DFT results

[DFT (r2SCAN)] cubic common salt (NaCl) (Fm-3m), in tension along [100], other stresses relaxed (remark: past the first instability in r2SCAN): shortest Na–Cl bond length at peak stress among bonds present in the unstrained crystal = 2.75 angstrom, max. Na-Cl interatomic distance at max. stress (zero-strain neighbor list) = 3.25 angstrom